{"formula": "NH2-treated Ga dangling bond (N3 back-bonded) near the SiO2/GaN interface on the polar faces", "case": "0.7 Å into the GaN from interface 1, the Ga face, (0001), of GaN against SiO2", "xc": "hybrid DFT (HSE06)", "remark": "one site in one model; a lower structure may be missing; the passivant also bonds to other atoms; its depth differs with its charge; this method missed its lab check", "E_t − E_v (+2/0), GaN [eV]": 0.71}